Calculated properties

Ca5Si2N6 (C2/c, monoclinic) was studied in r2SCAN+U, at the ground state's structure, where its estimated depth of Eu²⁺'s 5d level below the conduction band equals 0.59 eV. hexagonal potassium hexafluorogermanate (P6_3mc, hexagonal) was studied in r2SCAN+U, at the ground state's structure, where its estimated depth of Eu²⁺'s 5d level below the conduction band equals -0.06 eV. Within r2SCAN+U, at the ground state's structure, SrAlSiN3 (Cc, monoclinic) is found to have an estimated depth of Eu²⁺'s 5d level below the conduction band of 1.11 eV.